Calculated properties

- Ga$_2$AlAs$_2$Sb (Pm), neutral As vacancy (site 4 of 4), 24-atom supercell: DFT (PBEsol) (remark: doubtful) cell spin magnetic moment 0.008 μB, largest local magnetic moment (spin contribution) 0.000 μB
- Hf$_4$SiN$_3$ (P6$_3$/mmc), neutral Si on the N site (site 1 of 2), 64-atom cell, chemical potentials of the pure elements: PET-MAD-S 1.6 (machine-learned potential) formation enthalpy 5.1 eV